formula, symmetry, case, theory, remark, E_surf [J/m2]
monoclinic Ni4Pd, C2/m, "(100)-oriented surface, 7.2 Å thick", rMS-RPBEl, doubtful: it includes the strain energy of another functional's geometry, 1.98
tetragonal Ca5In4Zn, P4/mmm, "(110)-oriented surface, 5.3 Å thick", DFT-PBEsol, "doubtful: the cells may differ in a second way, such as a distortion that only some of them made, so their differences needn't come from the stated change", 0.70
tetragonal Sn2YZn, P4/nmm, "(100)-oriented surface, 8.6 Å thick", DFT (r2SCAN), -, 0.89
orthorhombic AlO4W, Cmmm, "(100)-oriented surface, 15.9 Å thick", PET-OMat-S (machine-learned potential), -, 2.37
CaCuBi, P63mc, "(10-10) surface, 11.9 Å film", hybrid DFT (HSE06), doubtful: it includes the strain energy of another functional's geometry, 0.86
tetragonal AlRu2Si, P4/mmm, "(110)-oriented surface, 6.2 Å thick", hybrid DFT (HSE06), doubtful: it includes the strain energy of another functional's geometry, 2.38
Co3Ge2, R-3m, "(10-11) surface, 16.6 Å film", DFT (r2SCAN), doubtful, 1.40
tetragonal GaGeMn2, I4mm, "(100)-oriented surface, 4.1 Å thick", DFT (r2SCAN), doubtful: it includes the strain energy of another functional's geometry, 1.18
tetragonal Co4Fe5Pd, P4/m, "(110)-oriented surface, 9.0 Å thick", DFT (r2SCAN), -, 2.74
monoclinic Ag2GeHgSeTe3, Cm, "(010)-oriented surface, 4.4 Å thick", vdW-DF2, doubtful: it includes the strain energy of another functional's geometry, 0.30
tetragonal Au2InZn2, P4/mbm, "(100)-oriented surface, 11.7 Å thick", PBEsol+SOC, -, 0.86
trigonal HgSSn, P3m1, "(11-20)-oriented surface, 7.9 Å thick", DFT (LDA), doubtful: it includes the strain energy of another functional's geometry, 0.33
cubic LaN2, Fm-3m, "(110)-oriented surface, 8.1 Å thick", DFT (r2SCAN), -, -2.14
tetragonal MgNbTi2, P4/mmm, "(110)-oriented surface, 7.0 Å thick", r2SCAN+SOC, -, 1.80
orthorhombic GePtZr, Pnma, "(001)-oriented surface, 11.5 Å thick", hybrid DFT (HSE06), doubtful: it includes the strain energy of another functional's geometry, 2.38
orthorhombic Pd3Te2, Cmcm, "(110)-oriented surface, 3.7 Å thick", DFT-PBEsol, -, 0.87